Simulation summary

BiAgS<sub>2</sub> (space group R-3m) by r²SCAN+rVV10 => G 21 GPa, Young's modulus (Y) 59 GPa
Gd2Mg2PdAg3 (space group Pn-3m) by DFT-PBE => G 13 GPa, Young's modulus (Y) 37 GPa
L12 Pt3Ga (space group Pm-3m) by DFT-r2SCAN => G 87 GPa, Young's modulus (Y) 234 GPa
TaMg<sub>2</sub>N<sub>3</sub> (space group C2/m) by DFT-r2SCAN => G 149 GPa, Young's modulus (Y) 358 GPa
Li4La3Sn4 (space group Immm) by DFT-r2SCAN => G 35.5 GPa, Young's modulus (Y) 85.7 GPa
B2 AuLu (space group Pm-3m) by DFT-PBE => G 37.3 GPa, Young's modulus (Y) 99 GPa
Al<sub>3</sub>Mg (space group Pm-3m), spin-restricted by DFT-r2SCAN => G 43 GPa, Young's modulus (Y) 109 GPa
VTiSb (space group I4/mmm) by DFT-PBE => G 41 GPa, Young's modulus (Y) 111 GPa
Be<sub>4</sub>Cu<sub>2</sub>S<sub>3</sub> (space group P-4m2) by DFT-PBE => G 36 GPa, Young's modulus (Y) 96 GPa
Fe<sub>2</sub>CaAsP (space group P4/mmm) by DFT-r2SCAN => G 31 GPa, Young's modulus (Y) 81 GPa
FeCrF6 (space group R-3) by DFT-r2SCAN => G 43 GPa, Young's modulus (Y) 90 GPa
Er2Al3Si2 (space group C2/m) by DFT-r2SCAN => G 73.7 GPa, Young's modulus (Y) 176 GPa
V3CoB4 (space group Immm) by DFT-PBE => G 143.1 GPa, Young's modulus (Y) 357 GPa
AgSrGe (space group P6<sub>3</sub>/mmc), spin-restricted by DFT-r2SCAN => G 20 GPa, Young's modulus (Y) 53 GPa
TiO2(B) (space group C2/m) by r²SCAN+rVV10 => G 67 GPa, Young's modulus (Y) 182 GPa [measured: TiO2 (phase not stated): Young's modulus 290 GPa (ceramic); TiO2 (rutile, P42/mnm): shear modulus 112.4 GPa (298 K, isotropic average)]
BaCu2Se2 (space group Pnma) by r²SCAN+rVV10 => G 33 GPa, Young's modulus (Y) 85 GPa
Sn<sub>3</sub>Pd (space group Cmce) by DFT-r2SCAN => G 30 GPa, Young's modulus (Y) 79 GPa
Pt<sub>2</sub>Sb (space group I4/mcm) by DFT-r2SCAN => G 41 GPa, Young's modulus (Y) 113 GPa
Al<sub>6</sub>Cu<sub>3</sub>Ir (space group P3m1) by DFT-r2SCAN => G 84.1 GPa, Young's modulus (Y) 207 GPa
RhMnAs (space group P-62m) by r²SCAN+rVV10 => G 56 GPa, Young's modulus (Y) 149 GPa
TiZrGe (space group P4/nmm) by DFT-r2SCAN => G 76 GPa, Young's modulus (Y) 191 GPa
LaNaO<sub>2</sub> (space group I4<sub>1</sub>/amd) by DFT-r2SCAN => G 36 GPa, Young's modulus (Y) 94 GPa
LuLi<sub>3</sub>P<sub>2</sub> (space group P-3m1) by DFT-r2SCAN => G 59.6 GPa, Young's modulus (Y) 138 GPa
La<sub>2</sub>Li<sub>3</sub>N<sub>3</sub> (space group R-3m) by DFT-r2SCAN => G 67.2 GPa, Young's modulus (Y) 167 GPa